Simulation summary

- amorphous SiO<sub>2</sub> surface with an OH density of 4.1 nm⁻², reaction O-H* + Cu(hfac)2 → O-Cu(hfac)* + Hhfac (Cu(hfac)2 = bis(hexafluoroacetylacetonato)copper) at a full inhibitor layer of (dimethylamino)trimethylsilane (bound by SiMe3(NMe2) + H* → SiC3H9* + C2H7N; 2.8 per nm²), less one molecule per cell,, 1.45 nm² cell, gas at 10 Pa: transition-state theory on r2SCAN+rVV10 (remark: not checked against measurements; an unconfirmed saddle; one patch of a glass that a learned potential made; the slab has a lower form; with estimated vibrations) Arrhenius activation energy E<sub>a</sub> with the adsorbed state as initial state, T = 250 °C 1.17 eV, log10 of the first-order pre-exponential factor for reaction of the adsorbed species in s⁻¹ at 250 °C 12.2, log10(k/s⁻¹) from the adsorbed state at 250 °C 1.0, log10 of the backward rate constant (s⁻¹) at 250 °C 11.7, log10 of the reaction probability per impingement at T = 250 °C -9.1